DFT results

According to PET-OMAD-S (machine-learned potential), Ru7In3 (C2/m, monoclinic) (remark: without LO-TO splitting) has a maximum zone-center phonon frequency (no LO-TO splitting) of 239 1/cm.
According to MACE-MPA-0 (machine-learned potential), NbTi2O6 (P-31m, trigonal) (remark: without LO-TO splitting) has a maximum zone-center phonon frequency (no LO-TO splitting) of 574 1/cm.
According to SevenNet-0 (machine-learned potential), Li2PbPH (Cmcm, orthorhombic) (remark: doubtful: it relaxed to a cell whose proportions differ from the given one's by over 8%; without LO-TO splitting) has a maximum zone-center phonon frequency (no LO-TO splitting) of 1208 1/cm.
At the r2SCAN+D3(BJ) level, C14H14N4O6 (P-1, triclinic) (+3% uniaxial strain along [100], other dimensions held) (remark: without LO-TO splitting) shows a maximum zone-center phonon frequency (no LO-TO splitting) of 3452 1/cm.
According to PET-OMat-S+D3(BJ) (machine-learned potential), CdGa2GeAs4 (I-42m) (remark: without LO-TO splitting) has a maximum zone-center phonon frequency (no LO-TO splitting) of 266 1/cm.
At the rVV10 level, C20H8Cl4N2 (P21/c) (at 2 GPa) (remark: without LO-TO splitting) shows a maximum zone-center phonon frequency (no LO-TO splitting) of 3164 1/cm.
According to DFT-r2SCAN, Hf2Ti2BiSb (I4mm, tetragonal) (remark: without LO-TO splitting) has a maximum zone-center phonon frequency (no LO-TO splitting) of 297 1/cm.
At the DFT-PBEsol level, NbMo2Ge2Si4 (Fmm2, orthorhombic) (remark: without LO-TO splitting) shows a maximum zone-center phonon frequency (no LO-TO splitting) of 380 1/cm.
At the PET-OMAD-S (machine-learned potential) level, Pb4SSe2Te (P2/m, monoclinic) (remark: without LO-TO splitting) shows a maximum zone-center phonon frequency (no LO-TO splitting) of 155 1/cm.
At the PET-OMat-S (machine-learned potential) level, YIn4 (P2_1/m, monoclinic) (remark: without LO-TO splitting) shows a maximum zone-center phonon frequency (no LO-TO splitting) of 144 1/cm.
According to MACE-MPA-0 (machine-learned potential), W2RuPt (Pmmm) (remark: without LO-TO splitting) has a maximum zone-center phonon frequency (no LO-TO splitting) of 192 1/cm.
According to DFT-PBEsol, TaCu (P2_1/m, monoclinic) (remark: doubtful: it relaxed to a cell whose proportions differ from the given one's by over 8%; without LO-TO splitting) has a maximum zone-center phonon frequency (no LO-TO splitting) of 254 1/cm.